ωB97M-V/C-PCM//B3LYP-D4 run on cleavage of the Si–Br bond in Si(SiH3)3–Br (a cluster model of halogen-etched silicon) by HF in aqueous solution, explicit solvation by 6 further H2O, 1 mol dm⁻³ etchant, by an associative mechanism (remark: this method missed its lab check) finished: ΔG(separated reactants → intermediate adduct) at 25 °C = -1.2 kJ mol⁻¹, product-complex free energy at 25 °C, referenced to the free reactants = -17.4 kJ mol⁻¹
ωB97M-V/C-PCM//B3LYP-D4 run on reaction in which HF cleaves the Sn–N bond of Sn(OH)3-NHSn(OH)3, a model fragment of an oxidised tin nitride surface, in an aqueous medium, 1 M etchant, 3 more waters treated explicitly, bond from the metal to the incoming group forms first (remark: this method missed its lab check; includes the metal's uptake of water; the metal may hold too few waters; forms with a further bridge, which can be much lower, were left out) finished: ΔG of the intermediate vs. separated reactants (bond intact, new ligand other than H2O on the metal, 25 °C) = -140.2 kJ mol⁻¹, G(TS2) − G(separated reactants) for Sn–N bond breaking with H transfer at 25 °C = -70.9 kJ mol⁻¹, product-complex free energy at 25 °C, referenced to the free reactants = -149.1 kJ mol⁻¹